Calculated properties

r2SCAN meta-GGA gives a Ga atom (bonded to 4 O at 1.79 to 1.89 Å) (the lower in coupling of 2 such) in melt-quenched amorphous InGaZnO₄ (quench rate 270 K/ps) (melt-quench model no. 2, without defects) (remark: such values missed their lab check; a learned potential made the glass) a quadrupole coupling C_Q of ⁷¹Ga of 15.9 MHz and a field-gradient asymmetry η of 0.84.